With r²SCAN, we obtain for Sc2ZrRh5Si2 (P4/mbm) an interband imaginary permittivity ε″ at 3 eV of 16 and an interband imaginary permittivity ε″ at 5 eV of 11.

Calculations on V4GaAsN2 (P-6m2) with r²SCAN yield an interband imaginary permittivity ε″ at 0.5 eV of 56, an interband imaginary permittivity ε″ at 0.75 eV of 59, an interband imaginary permittivity ε″ at 1 eV of 48, an interband imaginary permittivity ε″ at 1.25 eV of 36, an interband imaginary permittivity ε″ at 1.5 eV of 28 and an interband imaginary permittivity ε″ at 2 eV of 20.

With r²SCAN+rVV10, we obtain for trigonal CSTa₂Te (P3m1, no. 156) an interband imaginary permittivity ε″ at 3 eV of 14 and an interband imaginary permittivity ε″ at 5 eV of 11.

Calculations on monoclinic B₂CLa₂Ru₂ (C2/m, no. 12) with r²SCAN yield an interband imaginary permittivity ε″ at 3 eV of 13 and an interband imaginary permittivity ε″ at 5 eV of 8.1.

With r²SCAN, we obtain for PrOs4B4 (P42/n) an interband imaginary permittivity ε″ at 0.5 eV of 15, an interband imaginary permittivity ε″ at 0.75 eV of 16, an interband imaginary permittivity ε″ at 1 eV of 17, an interband imaginary permittivity ε″ at 1.25 eV of 22, an interband imaginary permittivity ε″ at 1.5 eV of 21 and an interband imaginary permittivity ε″ at 2 eV of 19.

With r²SCAN, we obtain for Ca3Pt7Au2 (R-3m) an interband imaginary permittivity ε″ at 0.5 eV of 76, an interband imaginary permittivity ε″ at 0.75 eV of 32, an interband imaginary permittivity ε″ at 1 eV of 38, an interband imaginary permittivity ε″ at 1.25 eV of 49, an interband imaginary permittivity ε″ at 1.5 eV of 36 and an interband imaginary permittivity ε″ at 2 eV of 22.

Calculations on orthorhombic Al₄NiY (Pmma, no. 51) with r²SCAN yield an interband imaginary permittivity ε″ at 0.5 eV of 45, an interband imaginary permittivity ε″ at 0.75 eV of 26, an interband imaginary permittivity ε″ at 1 eV of 27, an interband imaginary permittivity ε″ at 1.25 eV of 36, an interband imaginary permittivity ε″ at 1.5 eV of 39 and an interband imaginary permittivity ε″ at 2 eV of 32.

Calculations on rhombohedral CS₃Sc₈Se₃ (R-3m, no. 166) with r²SCAN yield an interband imaginary permittivity ε″ at 3 eV of 4.8 and an interband imaginary permittivity ε″ at 5 eV of 6.5.

Calculations on hexagonal AsCaNi (P6₃/mmc, no. 194) with r²SCAN yield an interband imaginary permittivity ε″ at 0.5 eV of 5.3, an interband imaginary permittivity ε″ at 0.75 eV of 29, an interband imaginary permittivity ε″ at 1 eV of 7.7, an interband imaginary permittivity ε″ at 1.25 eV of 11, an interband imaginary permittivity ε″ at 1.5 eV of 15 and an interband imaginary permittivity ε″ at 2 eV of 4.6.

Calculations on tetragonal AuCaIn₃ (I4mm, no. 107) with r²SCAN yield an interband imaginary permittivity ε″ at 3 eV of 15 and an interband imaginary permittivity ε″ at 5 eV of 3.1.

Calculations on MgRh4Ir (C2/m) with r²SCAN yield an interband imaginary permittivity ε″ at 3 eV of 15 and an interband imaginary permittivity ε″ at 5 eV of 5.0.

Calculations on ThRu (Cmcm) with r²SCAN yield an interband imaginary permittivity ε″ at 3 eV of 23 and an interband imaginary permittivity ε″ at 5 eV of 13.

With r²SCAN, we obtain for Y2Pd3PtSi4 (P-4m2) an interband imaginary permittivity ε″ at 3 eV of 9.0 and an interband imaginary permittivity ε″ at 5 eV of 7.3.

With r²SCAN, we obtain for rhombohedral Cu₃PtSc₄ (R-3m, no. 166) an interband imaginary permittivity ε″ at 0.5 eV of 108, an interband imaginary permittivity ε″ at 0.75 eV of 40, an interband imaginary permittivity ε″ at 1 eV of 18, an interband imaginary permittivity ε″ at 1.25 eV of 12, an interband imaginary permittivity ε″ at 1.5 eV of 8.9 and an interband imaginary permittivity ε″ at 2 eV of 6.7.

With r²SCAN, we obtain for orthorhombic Cu₃Pt₂Zn₃ (Pmmm, no. 47) an interband imaginary permittivity ε″ at 3 eV of 10 and an interband imaginary permittivity ε″ at 5 eV of 6.7.

Calculations on LaRh3BAs (Cmcm) with r²SCAN yield an interband imaginary permittivity ε″ at 0.5 eV of 31, an interband imaginary permittivity ε″ at 0.75 eV of 28, an interband imaginary permittivity ε″ at 1 eV of 24, an interband imaginary permittivity ε″ at 1.25 eV of 22, an interband imaginary permittivity ε″ at 1.5 eV of 18 and an interband imaginary permittivity ε″ at 2 eV of 18.

Calculations on monoclinic BiPdPt (C2/m, no. 12) with r²SCAN yield an interband imaginary permittivity ε″ at 3 eV of 12 and an interband imaginary permittivity ε″ at 5 eV of 7.1.

Calculations on MgRuB4 (Pbam) with r²SCAN yield an interband imaginary permittivity ε″ at 3 eV of 11 and an interband imaginary permittivity ε″ at 5 eV of 11.

Calculations on orthorhombic MoNiPd (Imm2, no. 44) with r²SCAN yield an interband imaginary permittivity ε″ at 3 eV of 27 and an interband imaginary permittivity ε″ at 5 eV of 8.9.

With r²SCAN, we obtain for monoclinic CoH₈Li₂Pa (P2/m, no. 10) an interband imaginary permittivity ε″ at 0.5 eV of 23, an interband imaginary permittivity ε″ at 0.75 eV of 12, an interband imaginary permittivity ε″ at 1 eV of 6.4, an interband imaginary permittivity ε″ at 1.25 eV of 5.1, an interband imaginary permittivity ε″ at 1.5 eV of 3.7 and an interband imaginary permittivity ε″ at 2 eV of 1.5.

With r²SCAN, we obtain for In (R-3m) an interband imaginary permittivity ε″ at 0.5 eV of 0.81, an interband imaginary permittivity ε″ at 0.75 eV of 4.3, an interband imaginary permittivity ε″ at 1 eV of 14, an interband imaginary permittivity ε″ at 1.25 eV of 24, an interband imaginary permittivity ε″ at 1.5 eV of 28 and an interband imaginary permittivity ε″ at 2 eV of 35.

Calculations on monoclinic ordered W₀.₅Mo₀.₅ (Cm, no. 8) with r²SCAN yield an interband imaginary permittivity ε″ at 3 eV of 25 and an interband imaginary permittivity ε″ at 5 eV of 26.

Calculations on monoclinic Al₂Ca₂Cu₃ (C2/m, no. 12) with r²SCAN yield an interband imaginary permittivity ε″ at 0.5 eV of 64, an interband imaginary permittivity ε″ at 0.75 eV of 39, an interband imaginary permittivity ε″ at 1 eV of 26, an interband imaginary permittivity ε″ at 1.25 eV of 19, an interband imaginary permittivity ε″ at 1.5 eV of 16 and an interband imaginary permittivity ε″ at 2 eV of 10.

With r²SCAN, we obtain for orthorhombic In₂Ir₃SnY₃ (Amm2, no. 38) an interband imaginary permittivity ε″ at 3 eV of 16 and an interband imaginary permittivity ε″ at 5 eV of 9.0.

With r²SCAN, we obtain for Ta6WRu5 (Immm) an interband imaginary permittivity ε″ at 3 eV of 28 and an interband imaginary permittivity ε″ at 5 eV of 14.

With r²SCAN, we obtain for Sr3MgPt3 (Cmcm) an interband imaginary permittivity ε″ at 3 eV of 8.7 and an interband imaginary permittivity ε″ at 5 eV of 4.7.

With r²SCAN, we obtain for orthorhombic La₂Pd₂Si (Immm, no. 71) an interband imaginary permittivity ε″ at 3 eV of 11 and an interband imaginary permittivity ε″ at 5 eV of 10.

With r²SCAN, we obtain for Y2Pt4SnGe3 (P-4m2) an interband imaginary permittivity ε″ at 3 eV of 11 and an interband imaginary permittivity ε″ at 5 eV of 8.4.

Calculations on orthorhombic C₄GaTi₆ (Cmcm, no. 63) with r²SCAN yield an interband imaginary permittivity ε″ at 0.5 eV of 29, an interband imaginary permittivity ε″ at 0.75 eV of 30, an interband imaginary permittivity ε″ at 1 eV of 21, an interband imaginary permittivity ε″ at 1.25 eV of 23, an interband imaginary permittivity ε″ at 1.5 eV of 20 and an interband imaginary permittivity ε″ at 2 eV of 19.

Calculations on orthorhombic Al₁₁La₅Ni₆ (Cmmm, no. 65) with r²SCAN yield an interband imaginary permittivity ε″ at 0.5 eV of 49, an interband imaginary permittivity ε″ at 0.75 eV of 44, an interband imaginary permittivity ε″ at 1 eV of 40, an interband imaginary permittivity ε″ at 1.25 eV of 40, an interband imaginary permittivity ε″ at 1.5 eV of 38 and an interband imaginary permittivity ε″ at 2 eV of 23.

Calculations on monoclinic LaRuZn₂ (C2/c, no. 15) with r²SCAN yield an interband imaginary permittivity ε″ at 3 eV of 15 and an interband imaginary permittivity ε″ at 5 eV of 8.1.

With r²SCAN, we obtain for monoclinic BInPt₄ (C2/c, no. 15) an interband imaginary permittivity ε″ at 0.5 eV of 86, an interband imaginary permittivity ε″ at 0.75 eV of 41, an interband imaginary permittivity ε″ at 1 eV of 26, an interband imaginary permittivity ε″ at 1.25 eV of 23, an interband imaginary permittivity ε″ at 1.5 eV of 19 and an interband imaginary permittivity ε″ at 2 eV of 15.